{"formula": "a-InGaZnO4 (low density, 4.75 g/cc)", "case": "O atom (neighbours In at 2.04 Å (which has 5 O), In at 2.06 Å (4 O), In at 2.14 Å (4 O); 2.99 Å from the defect) at interstitial H (charge -1; as H on metal; nearest metals In at 1.7 Å, In at 3.0 Å, Ga at 3.2 Å, In at 3.3 Å and Zn at 3.6 Å)", "xc": "HSE06 ΔSCF on r²SCAN geometries", "remark": "not checked against measurements; a learned potential made the glass; usually not the lowest form at this charge; without the cell's charged background, about 0.2 eV higher per unit of positive charge", "ΔEB(O 1s) with respect to the pristine-film O average [eV]": -0.64}
{"formula": "α-cristobalite SiO2(101) with 4.9 single silanols per nm²", "case": "O atom (in C2H6InO3; bonded to O and In; accepting an H bond from O) of the adsorbed product of the step O-InMe2* + O3 → O-InMe(OOOMe)* (earlier: InMe3 binds at O-H and loses Me as CH4), coverage 0.61 per nm²", "xc": "PBEsol ΔSCF on r²SCAN+rVV10 geometries", "remark": "not checked against measurements; the product may have lower forms", "ΔBE(O 1s) vs. O bonded to O in O3(g) [eV]": -3.76}
{"formula": "Cl-covered Si(100)-p(2×1) with all dimers doubly occupied (one Cl per dimer Si)", "case": "O atom (in O4Ru; bonded to Ru, and to 2 Si of the surface; O-Ru 2.17 Å, O-surface Si 1.67 to 1.68 Å; one of 2 alike) of reacted RuO4 (split into Ru (on Si) and 4 × O (on Si)), coverage 0.85 per nm²", "xc": "PBEsol ΔSCF on r²SCAN+rVV10 geometries", "remark": "not checked against measurements; other products may be lower", "ΔEB(O 1s) relative to Ru-bonded O in RuO4 gas [eV]": -1.57}
{"formula": "alpha-Al2O3", "sg": "R-3c", "case": "Hg on Al's site, charge -1, atom: O with 3 Al at 1.80 to 1.91 Å, 1 Hg at 2.08 Å and 1 O at 2.32 Å, 2.1 Å from the defect", "xc": "HSE06 ΔSCF on r²SCAN geometries", "remark": "such values missed their lab check", "O 1s binding energy shift with respect to the pristine bulk [eV]": -0.77}
{"formula": "SiO2 on strained Si0.75Ge0.25(110) lattice-matched in plane to Si", "case": "O atom (bonded to 2 Si at 1.60 to 1.61 Å with an angle of 166°; 2.5 Å from the defect's centre; 0.4 Å into the amorphous SiO2 from the interface) at interstitial O (charge 0; 0.3 Å into the Si0.75Ge0.25 from the interface) in a stack", "xc": "HSE06 ΔSCF", "remark": "atoms' shifts narrowly missed their lab check; one small model of the interface", "O 1s CLS vs. mean BE inside defect-free a-SiO2 [eV]": -0.80}
{"formula": "Al2O3 (amorphous) on In2O3(001) (bixbyite)", "case": "O atom (bonded to 2 Al at 1.77 to 1.90 Å and 1 In at 2.11 Å; 1.6 Å from the defect's centre; 0.7 Å into the amorphous Al2O3 from the interface) at an O vacancy (charge +2; 1.2 Å into the amorphous Al2O3 from the interface) in a stack", "xc": "HSE06 ΔSCF", "remark": "atoms' shifts narrowly missed their lab check; one small model of the interface", "O 1s core-level shift relative to the same atom in the defect-free structure [eV]": 1.33}
{"formula": "amorphous In-Ga-Zn-O (In:Ga:Zn = 1:3:2)", "case": "O atom (neighbours Ga at 1.84 Å (which has 4 O), Zn at 1.90 Å (3 O), Zn at 2.13 Å (4 O), In at 2.37 Å (6 O); 3.01 Å from the defect) at an O vacancy (charge +2; the missing O was bonded to 1 In, 1 Ga and 1 Zn; nearest metals Zn at 2.4 Å, In at 2.9 Å, Ga at 3.2 Å, Ga at 3.3 Å and Ga at 3.4 Å)", "xc": "r²SCAN ΔSCF", "remark": "not checked against measurements; a learned potential made the glass; without the cell's charged background, about 0.2 eV higher per unit of positive charge", "ΔEB(O 1s) with respect to the pristine-film O average [eV]": 0.77}
{"formula": "α-quartz germanium(IV) oxide", "sg": "P3_121", "case": "substitutional N on the O site (NO), charge -1, atom: O with 2 Ge at 1.73 to 1.80 Å, 3.0 Å from the defect", "xc": "r²SCAN ΔSCF", "remark": "such values missed their lab check", "O 1s binding energy shift with respect to the pristine bulk [eV]": -1.11, "initial-state term of ΔEB(O 1s) (defective minus perfect crystal) [eV]": -1.02, "ΔEB(O 1s) due to final-state effects (vs. the pristine host) [eV]": -0.09}
{"formula": "amorphous SiO2 film on amorphous InGaZnO4", "case": "O atom (bonded to 1 Ga at 1.83 Å and 3 Zn at 2.02 to 2.27 Å; 6.9 Å into the amorphous InGaZnO4 from the interface) in a stack", "xc": "PBEsol ΔSCF on HSE06 geometries", "remark": "atoms' shifts narrowly missed their lab check; one small model of the interface", "O 1s binding energy shift relative to the average inside the amorphous InGaZnO4 [eV]": 0.17, "initial-state (IS) term of the O 1s core-level shift (CLS) with the mean line inside the amorphous InGaZnO4 taken as zero [eV]": 0.15, "core-hole screening contribution to the O 1s shift with respect to the average line in the interior of the amorphous InGaZnO4 [eV]": 0.02}
{"formula": "Si4O5N2 on Si(001)", "case": "O atom (bonded to 2 Si at 1.59 to 1.63 Å with an angle of 154°; 2.6 Å from the defect's centre; 0.4 Å into the amorphous Si4O5N2 from the interface) at interstitial H (charge +1; 1.0 Å into the Si from the interface) in a stack", "xc": "HSE06 ΔSCF", "remark": "atoms' shifts narrowly missed their lab check; one small model of the interface", "O 1s core-level shift relative to the same atom in the defect-free structure [eV]": 0.93}
{"formula": "amorphous ZrO2 on amorphous Al2O3", "case": "O atom (bonded to 3 Al at 1.76 to 1.83 Å; 2.4 Å from the defect's centre; 3.8 Å into the amorphous Al2O3 from the interface) at an O vacancy (charge +2; 3.1 Å into the amorphous Al2O3 from the interface) in a stack", "xc": "HSE06 ΔSCF", "remark": "atoms' shifts narrowly missed their lab check; one small model of the interface; includes a wider rearrangement of the stack; atoms move off their sites; the defect has rebonded away from its first site", "O 1s core-level shift relative to the same atom in the defect-free structure [eV]": 0.92}
{"formula": "amorphous In-Ga-Zn-O (In:Ga:Zn = 1:3:6)", "case": "O atom (neighbours Zn at 1.91 Å (which has 3 O), Zn at 1.96 Å (5 O), In at 2.08 Å (4 O); 2.77 Å from the defect) at an O vacancy (charge 0; the missing O was bonded to 1 In, 1 Ga and 2 Zn; nearest metals Ga at 1.7 Å, Zn at 1.7 Å, Zn at 1.9 Å, In at 2.8 Å and Ga at 3.5 Å)", "xc": "r²SCAN ΔSCF", "remark": "not checked against measurements; a learned potential made the glass", "ΔEB(O 1s) with respect to the pristine-film O average [eV]": -0.74}